formula; space group; functional; remark; result
NiRh5In6; P2/m, No. 10; DFT (r2SCAN); -; "nearest-neighbour Rh–In distance 2.75 Å; nearest-neighbour Ni–In distance 2.76 Å"
CsPb(CO3)F; P-6m2; r2SCAN + spin-orbit coupling; -; "spin splitting ΔEVB 11 meV; conduction-band spin splitting 320 meV"
MgGa4S7; Pmn21; r2SCAN shifted to the HSE06 gap; -; "E_onset (direct absorption, α = 1/μm) 3.64 eV; calculated offset of the absorption onset above the band gap 0.19 eV; E_onset (direct absorption, α = 10/μm) 4.27 eV; linear absorption coefficient (direct transitions, 589 nm) 0.00 per μm; ideal solar cell efficiency for a 0.5 μm thick absorber with direct absorption only 0.8 %"
ScAu2Ge; Cmcm, No. 63; DFT (r2SCAN); -; "imaginary part of the interband dielectric function at 3 eV 17; imaginary part of the interband dielectric function at 5 eV 8.8"
Mg8RhCu2; C2/m, No. 12; DFT (r2SCAN); -; "450 nm reflectance 71 %; 550 nm reflectance 71 %; 633 nm reflectance 67 %; 650 nm reflectance 67 %"
Fe5Ir4; I4/mmm, No. 139; DFT (r2SCAN); -; "mean Bader effective charge QB of Fe 0.54 e; mean Bader effective charge QB of Ir -0.67 e"
Rb2HoYO4; P-3m1, No. 164; hybrid DFT (HSE06); 4f levels left out; calculated bandgap 5.3 eV
C7H8O2S; P-1; r2SCAN+rVV10; -; "electron effective mass me* at 3° to [110] 1.8 m0; electron effective mass me* at 16° to [1−10] 4.6 m0; electron mass 16° off the ab-plane normal 8.8 m0"
CaPd3Si2; C2/m, No. 12; DFT (r2SCAN); -; calculated bandgap 0.0 eV
Cs2CuI3; C2/c, No. 15; r2SCAN+rVV10; -; formation energy from the elements -1.2 eV atom⁻¹
ScHf2Rh4Zn; R-3m; DFT (r2SCAN); -; "Re(ε) at 633 nm 2.1; optical dielectric constant (imaginary part, 633 nm) 11"
Na2PdH6; Fm-3m, No. 225; DFT (r2SCAN); -; formation energy from the elements -0.2 eV atom⁻¹
La5RuPb3; P63/mcm, No. 193; DFT (r2SCAN); -; "La-5d N(EF) per eV per La atom 0.68; La-4f N(EF) per eV per La atom 0.10; Ru-4d N(EF) per eV per Ru atom 0.66; Pb-6s N(EF) per eV per Pb atom 0.009; Pb-6p N(EF) per eV per Pb atom 0.71"
Ba3Se2S; C2/c; r2SCAN+rVV10; -; "hole effective mass at 13° from the a* axis 0.88 m0; hole effective mass along b 0.91 m0; hole mass 13° off the c-axis 0.95 m0"
La3SbPN; P21/m, No. 11; r2SCAN+rVV10; -; "mean La Bader volume 25.3 Å3; mean Sb Bader volume 53.8 Å3; mean P Bader volume 34.2 Å3; mean N Bader volume 16.9 Å3"
NiAs2O6; P-31m, No. 162; r2SCAN+U shifted to the HSE06 gap; -; "static refractive index n(0) 1.94; high-frequency dielectric constant 3.75; n(589 nm) 1.96; long-wavelength birefringence 0.063; birefringence at a wavelength of 589 nm 0.064; Abbe no. 48"
NiGaSn; F-43m, No. 216; DFT (r2SCAN); -; "ħω_p (intraband, unscreened) 7.35 eV; lowest plasmon frequency 14.93 eV; solar energy absorption of an opaque layer 34 %; daylight transmittance of a 10 nm film 16 %; average interband ε₂ between 800 and 2500 nm 13"
TiTa2Si6; C222, No. 21; DFT (r2SCAN); -; "450 nm reflectance 50 %; 550 nm reflectance 50 %; 633 nm reflectance 46 %; 650 nm reflectance 46 %"
Ba2Sr2Ga3; C2/m, No. 12; DFT (r2SCAN); -; "minimum Ga–Ga interatomic distance 2.61 Å; nearest-neighbour Sr–Ga distance 3.31 Å; nearest-neighbour Ba–Ga distance 3.41 Å"
SrSeO3; P21/c, No. 14; DFT (r2SCAN); -; "E above hull 5 meV per atom; atomisation energy per atom 4.62 eV atom⁻¹; mass per unit volume 4.45 g/cm^3"
Ag2Au3Zn2; Immm; DFT (r2SCAN); -; "Ag-4d N(EF) per eV per Ag atom 0.043; Au-5d N(EF) per eV per Au atom 0.071; Zn-3d N(EF) per eV per Zn atom 0.004"
BaPtSi4; C2/m; DFT (r2SCAN); -; average interband ε₂ between 800 and 2500 nm 26
ScSi; Pnma, No. 62; DFT (r2SCAN); -; "C44 73.2 GPa; C55 74.6 GPa; C66 108 GPa"
Ru2MnSn; Fm-3m, No. 225; DFT (r2SCAN); -; "occupation n_4d per Ru atom 7.6; occupied Ru 4d band center relative to the Fermi level -2.31 eV; occupation n_3d per Mn atom 5.5; occupied Mn 3d band center relative to the Fermi level -2.81 eV; occupation n_5s per Sn atom 1.3; occupied Sn 5s band center relative to the Fermi level -8.58 eV"